Simulation summary

Formula & Case & Theory & Remark & Quadrupole coupling eQVzz/h of ²⁷Al [MHz] & Field-gradient asymmetry η & Net spin on the atom (in its Voronoi cell) [electrons] & Net s spin on the atom (in its PAW sphere) [electrons] & Net p spin on the atom (in its PAW sphere) [electrons] & Net d spin on the atom (in its PAW sphere) [electrons] \\
\hline
wurtzite aluminium nitride & Sb_N defect, charge +3, spin 3/2, about C3v symmetry, nucleus: Al with 4 N at 1.87 to 1.98 Å, 1 Sb at 2.54 Å and 3 Al at 2.55 Å, 2.54 Å from the atom with the most spin & HSE & the ground state is unsure & 8.42 & 0.00 & 0.042 & -0.004 & 0.002 & 0.013 \\